crystal, symmetry, system, functional, remark, result
"Gd-doped m-Hf0.5Zr0.5O2 (P21/c), 18.8 cat% Gd, with 4.69% compensating O vacancies", -, "fully relaxed, single Hf13Zr13Gd6O61 SQS", r2SCAN+rVV10, -, ECN of Gd 6.6; mean Gd bond length 2.311 Å; ECN of Hf 6.6; mean Hf bond length 2.127 Å; ECN of Zr 6.2; mean Zr bond length 2.123 Å
bare (0001) face of cobalt, -, "MoCl5 adsorbed on a full inhibitor layer of (dimethylamino)trimethylsilane (bound by SiMe3(NMe2) → SiC5H14N* + ½ H2; 2.0 per nm²), less one molecule per cell,, 1.47 nm² surface unit cell", optB88-vdW//r2SCAN+rVV10, not checked against measurements, "adsorption energy for molecular (undissociated) adsorption, negative if favorable -4.67 eV"
Al-terminated (110) facet of γ-phase TiAl with adsorbed F atoms, -, 1.37 nm² surface supercell, optB88-vdW//rev-vdW-DF2, not checked against measurements; the surface itself rearranges; lies above a mixture of thinner and denser layers in rev-vdW-DF2, "ΔE_f per adsorbate at 6.6 nm^-2 vs. F2(g), mean -4.49 eV; ΔE_f per adsorbate at 8.8 nm^-2 vs. F2(g), mean -4.47 eV; ΔE_f per adsorbate at 13.1 nm^-2 vs. F2(g), mean -4.52 eV; ΔE_f per adsorbate at 15.3 nm^-2 vs. F2(g), mean -4.52 eV; ΔE_f per adsorbate at 17.5 nm^-2 vs. F2(g), mean -4.53 eV"
a-SiO2 with an OH site density of 4.1 sites/nm², -, "reaction O-H* + HfCp(NMe2)3 → O-Hf(C5H5)(NMe2)2* + HNMe2 (HfCp(NMe2)3 = (cyclopentadienyl)tris(dimethylamido)hafnium) at a full inhibitor layer of benzotriazole (bound by benzotriazole + OH* → C6H4N3* + H2O; 2.1 per nm²), 1.45 nm² surface unit cell", HSE06-D3(BJ)//r2SCAN+rVV10, "not checked against measurements; from a constrained structure, not a true saddle; one patch of a glass that a learned potential made; the slab has a lower form; the top may be a constrained point on the way into the layer", "transition-state energy referenced to the reactants at infinite separation -0.65 eV; ΔE‡ shift of the TS level by the inhibitor (inhibited − uninhibited, best site on each) 1.01 eV"
gas-phase dissociation APTES → Si(OEt)3 + NH2CH2CH2CH2, -, parent molecule: (3-aminopropyl)triethoxysilane, r2SCAN-D4//ωB97X-D3(BJ), not checked against measurements, bond cleavage energy at 0 K 3.66 eV
monoclinic HfO2, -, "substitutional Zr impurity at the Hf site, N↑ − N↓ equivalent to 0 μB at q = 0 and 1 μB at q = -1", HISS, such values missed their lab check, vertical photoionisation energy for electron release from charge state -1 1.24 eV
"Al2O3 (amorphous, 7.2 surface OH per nm²)", -, "Br atom (bonded to Si; Br-Si 2.21 Å; one of 2 alike) of intact adsorbed SiBr4, coverage = 0.90/nm2", PBEsol ΔSCF on r2SCAN+rVV10 geometries, "not checked against measurements; one small patch, and a learned potential made the glass; the surface is metastable, as it has a lower form; at best metastable, as a reacted form is lower", Br 3d5/2 binding energy shift relative to Br bonded to Si in gas-phase SiBr4 -1.95 eV
RhCl(PF3)2 on Rh(211), -, -, RPBE//rev-vdW-DF2, "the same calculation in rev-vdW-DF2 missed its lab check on binding energies; a bond is so stretched that an adsorbate may be little more than its pieces; some starts fell apart, so it may be short-lived", "ΔG_ads (harmonic approximation, 200 °C, 10 Pa) -0.84 eV; ΔG_ads (harmonic approximation, 300 °C, 10 Pa) -0.57 eV; ΔG_ads (harmonic approximation, 400 °C, 10 Pa) -0.29 eV"
Pt-rich antiphase boundary on (1 1 1) with displacement vector 1/2[1 0 0] in fluorite PtAl2, -, -, r2SCAN, not checked against measurements, antiphase boundary energy at the chemical potential of elemental Al 0.585 J/m^2
In at the Σ11 (332)[1-10] STGB in bcc Mo, -, Γ = 1/0.93 atoms/nm², r2SCAN, not checked against measurements, "free surface segregation energy E_seg (bulk Mo substitutional reference, most stable site on either fracture surface, exothermic negative) -2.42 eV"
bare m-ZrO2(-111) surface, -, "surface Zr atom (bonded to 6 O, and to N of the adsorbate; 0.9 Å below the adsorbate-free surface's top heavy atom; one of 3 alike) beside the adsorbed product of the step Hf(NMe2)4 → Hf(NMe2)3* + NMe2*, coverage = 0.75/nm2", HSE06 ΔSCF on r2SCAN+rVV10 geometries, "its lab check passed, but had no case like this; the product may have lower forms; less sure for a transition metal in a compound", ΔE_B(Zr 3d5/2) relative to the substrate line -0.12 eV
diamond-cubic Ge, Fd-3m, "vacancy of Ge next to a vacancy of Ge, at the measured lattice, charge -3, spin 1/2, about C1 symmetry, nucleus: Ge with 4 Ge at 2.45 to 2.52 Å, 2.52 Å from the atom with the most spin", HSE06, "probably depends on the cell's size; sensitive to the k-mesh; rough, as it's sensitive to the k-mesh; the isotropic part lacks core polarization", a_iso(⁷³Ge) -20.9 MHz; ⁷³Ge dipolar hyperfine constant T (A∥ = a_iso + 2T) -2.47 MHz